{"compound": "Fe2NiPt", "space_group": "P4/mmm", "method": "PBE", "anisotropy field Ba from DFT-PBE [T]": 13.2, "hardness parameter κ calculated with PBE": 2.10, "theoretical maximum magnetic energy product from PBE [kJ/m³]": 451, "magnetization μ_0M (PBE) [T]": 1.51}